gaseous CrOCl⁺, triplet, cation of: chlorooxochromium by B2GP-PLYP-D3(BJ)//ωB97X-D3(BJ) (remark: the singlet is spin-contaminated, so the true gap is probably about twice this; a ground state's spin is unsure; spin-contaminated) → electronic energy of the singlet relative to the triplet -0.48 eV
gaseous W(CO)(PH3), name: carbonyl(phosphine)tungsten by ωB97M-V//ωB97X-D3(BJ) (remark: the singlet is spin-contaminated, so the true gap is probably about twice this) → electronic energy of the singlet relative to the triplet 0.27 eV
gaseous SbS⁻, triplet, anion of: antimony monosulfide by r2SCAN-D4//ωB97X-D3(BJ) (remark: the singlet is spin-contaminated, so the true gap is probably about twice this) → electronic energy of the singlet relative to the triplet 0.20 eV
gaseous TiMe2, name: dimethyltitanium by PBE0-D3(BJ)//ωB97X-D3(BJ) (remark: the singlet is spin-contaminated, so the true gap is probably about twice this) → electronic energy of the singlet relative to the triplet 0.36 eV